DFT results

Y3RhAl3Sn2 (space group P31m, no. 157), neutral native Y interstitial (Y_i), 27-atom cell, from the pure elements / r2SCAN (remark: doubtful: a label or description may not fit the structure that was computed) / E_f 3.52 eV
PtPdIn (space group C2/m), (010) surface, 4.1 Å film / BLYP / E_vac − EF 4.15 eV
USeTe (110) surface (space group Pnma, no. 62), 3.7 Å film / r2SCAN / EA 4.93 eV
Cs3RbCu2As2 (space group Pm, no. 6), substitutional Ba on the Rb site (BaRb), 1 in 4 / r2SCAN0 (remark: doubtful: the k-mesh, or the interpolation on it, may be too coarse) / computed width of the largest electronic gap close to EF 1.229 eV / total spin moment ms of the cell 1 μB / largest atomic spin magnetic moment 0.029 μB
Ag3MnF7 (010) surface (space group Cm, no. 8), 3.5 Å film / HSE03 (remark: doubtful: this k-mesh is coarse for a metal) / ionisation energy 7.45 eV
FeCoHfSi2 (space group I-4m2, no. 119), substitutional Au on the Co site (AuCo), 1 in 5 / LDA / mean density of states in a window of roughly ±0.4 eV centred on EF 0.556 states/eV per atom
Sc10Ge4N3 (space group I4/mmm) / BEEF-vdW / mean density of states in a window of roughly ±0.4 eV centred on EF 0.624 states/eV per atom
CrVMoO7 (space group P-1), Sn substituting for Cr, 1 in 4 / HSE06 / computed width of the largest electronic gap close to EF 1.847 eV / computed HOMO-LUMO gap 1.847 eV / total spin moment ms of the cell 10 μB / largest atomic spin magnetic moment 2.573 μB
GaAlNAs (space group Pmn21), (100) surface, 6.9 Å film / mBEEF / EA 3.78 eV
β-InSe (space group P63/mmc), Al substituting for Se, 1 in 16 / vdW-DF2 (remark: doubtful: the moment doesn't fit the electron count, so bands are partly filled on this k-mesh) / total spin moment ms of the cell 0.652 μB / largest atomic spin magnetic moment 0.053 μB
BaMgAg, (001)-oriented film, about 9 Å thick (on the ordered crystal's own axes), with Ca for the outermost Ba / PBEsol / mean density of states in a window of roughly ±0.2 eV centred on EF 0.668 states/eV per atom
HfPt2Se3Te3 (space group Cm), sheet, 1 layer / rVV10 / cleaving energy 0.44 J/m^2
V6PtNi (space group Pm-3, no. 200), substitutional Li on the Ni site (Li_Ni), 1 in 4 / HSE06 / mean density of states in a window of roughly ±0.4 eV centred on EF 0.740 states/eV per atom
LaGaTeS (space group Pm) / PBEsol / directionally averaged hole effective mass (harmonic mean) 0.337 m_e / polycrystalline shear modulus in the Voigt-Reuss-Hill approximation 31.63 GPa / VRH Young's modulus 79.64 GPa / maximum phonon frequency at Γ (simulation cell) 247.2 cm^-1 / ν_VRH 0.259 / isotropic aggregate VP 3.988 km/s
Cd6SSe5 (space group P31m, no. 157), neutral S on the Se site (SSe) (site 1 of 2), 36-atom cell, from the pure elements / PBEsol / E_f -0.13 eV
Heusler YCu2In (space group Fm-3m), (110) surface, 4.6 Å film / r2SCAN / average nearest-neighbor distance ⟨dNN⟩ 2.724 angstrom / slab thickness between the outermost nuclei 2.799 angstrom / closest atom–atom distance 2.702 angstrom